Computed values

HISS+SOC predicts that a Ga₂Cu₂ScMg(112̄0) slab in P3̄m1 (film 4.2 angstroms in thickness) has a work function of 4.24 eV.

HSE06 predicts that a film with its surfaces parallel to the (001) planes of IrNb (t ≈ 10 Å, outermost Nb atoms replaced with V) has a work function of 4.41 eV.